First-principles data

1. OsB (P63/mmc): r2SCAN total magnetic moment per atom 0.00 μ_B/atom
2. CuZn2GaSe4 (I-4): HSE06 calculated band gap 1.74 eV
3. Fe2Co4ZnAs (P4/mmm): r2SCAN volume 11.4 Å3/atom
4. Cs4BaS3 (Pm), without spin polarization: r2SCAN ρ 3.79 g/cm3, E_coh 3.15 eV atom⁻¹
5. La2MgAg (Fm-3m): r2SCAN total magnetic moment per atom 0.15 μ_B/atom
6. NaNbSe2 (P6_3/mmc): PBE formation enthalpy -1.02 eV atom⁻¹
7. Cs3LuBr6 (R-3c): r2SCAN formation enthalpy -2.12 eV atom⁻¹
8. Cl2·H2O (I-4): r²SCAN+D4 ρ 1.72 g/cm3, decomposition energy (negative if stable) 41 meV/atom
9. SrBr2 (Pnma): HSE06 calculated band gap 5.64 eV
10. SrMnHf2O6 (Cmcm): r²SCAN+U total magnetic moment per atom 0.00 μ_B/atom
11. double perovskite Cs2NaScCl6 (Fm-3m): r²SCAN+rVV10 total magnetic moment per atom 0.00 μ_B/atom
12. TaWC2 (R3m): r2SCAN formation enthalpy -0.34 eV atom⁻¹